First-principles data

When Pt6 V1 W1 (P-6m2) is calculated with HSE06 (remark: without LO-TO splitting), the highest phonon wavenumber at q = 0 (without LO–TO splitting) is 209 cm⁻¹.
We ran SevenNet-l3i5 (machine-learned potential) on Bi1 F6 Hg1 Na1 (P3) and found that its K0 is 70 GPa.